Calculated properties

## amorphous SiC:H dielectric whose H atomic fraction is 42% (represented by Si40C44H60), reaction Si-H + H2 → Si-H + H2 of one molecule with one Si-H bond, at one 1.5 Å bond picked as typical, with the attacked Si bonded to 1 H and 3 C, and the leaving H to 1 Si, with the molecule beside it, before it reacts
r2SCAN+rVV10 results
remark: the glass is a bond-switching model
Si–H distance (attacked atom to leaving atom): 1.49 angstrom
separation between the Si under attack and the incoming molecule's attacking H: 3.38 angstrom
distance between the molecule's attacking and transferred hydrogen atoms: 0.74 angstrom
d(H_leaving–H_transferred): 1.76 angstrom

## hydrogenated amorphous silicon nitride (SiN:H) with 20% H (modelled as Si44N62H26), reaction Si-H + HF → Si-F + H2 of one molecule with one Si-H bond, at one 1.48 Å bond picked for a low transition state, with the attacked Si bonded to H at 1.48, N at 1.71, N at 1.76 and N at 1.79 Å, and the leaving H to 1 Si, with the molecule beside it, before it reacts
r2SCAN+rVV10 results
remark: the glass is a bond-switching model
Si–H distance (attacked atom to leaving atom): 1.48 angstrom
separation between the Si under attack and the incoming molecule's F: 4.11 angstrom
F–H distance (F from the molecule, H the transferred atom): 1.00 angstrom
d(H_leaving–H_transferred): 3.54 angstrom

## a-Si:H (10% H, H12Si108 cell), reaction Si-H + H2O → Si-OH + H2 of one molecule with one Si-H bond, at one 1.5 Å bond picked for a low transition state, with the attacked Si bonded to H at 1.50, Si at 2.30, Si at 2.32 and Si at 2.32 Å, and the leaving H to 1 Si, with the molecule beside it, before it reacts
r2SCAN+rVV10 results
remark: a learned potential made the glass
Si–H distance (attacked atom to leaving atom): 1.50 angstrom
separation between the Si under attack and the incoming molecule's O: 4.01 angstrom
O–H distance (O from the molecule, H the transferred atom): 0.97 angstrom
d(H_leaving–H_transferred): 3.47 angstrom

## silicon-rich amorphous SiN:H containing 13 at.% hydrogen (modeled as Si52N56H16), reaction Si-H + H2O → Si-OH + H2 of one molecule with one Si-H bond, at one 1.49 Å bond picked for a low transition state and for a low product, with the attacked Si bonded to 2 H and 2 N, and the leaving H to 1 Si, with the molecule beside it, before it reacts
r2SCAN+rVV10 results
remark: the glass is a bond-switching model
Si–H distance (attacked atom to leaving atom): 1.47 angstrom
separation between the Si under attack and the incoming molecule's O: 3.18 angstrom
O–H distance (O from the molecule, H the transferred atom): 0.97 angstrom
d(H_leaving–H_transferred): 3.37 angstrom